Calculated properties

Within DFT (r2SCAN), Sn on Al's site in wurtzite AlN [P63mc] (charge -1, atom: Al with 5 N at 1.95 to 2.04 Å, 4.7 Å from the defect) is found to have a ground-state q$_{Bader}$(Al) of 2.42 e and a shift in the QTAIM atomic charge of Al from its value in the defect-free crystal of 0.02 e. Within r2SCAN on r2SCAN+rVV10 geometries, a surface Al atom (bonded to 5 O, and to O of the adsorbate; 2.0 Å below the adsorbate-free surface's top heavy atom) beside intact adsorbed MeOH on a-Al$_2$O$_3$ with OH coverage of 7.2 nm⁻² (coverage 0.90 per nm²) (remark: one small patch, and a learned potential made the glass; the surface is metastable, as it has a lower form) is found to have a Bader atomic charge q(Al) in the electronic ground state of 2.52 e and a Bader atomic charge q(Al) in the core-hole final state, hole charge counted of 2.97 e.